Simulation summary

## NaKRbAs (space group P63mc), fixed RbKNaSb cell
r2SCAN0 results
calculated band gap: 1.20 eV

## calcium titanate-type magnesium aluminum oxide, +0.5% strain applied along the [001] axis
evGW0@r2SCAN results
calculated band gap: 8.60 eV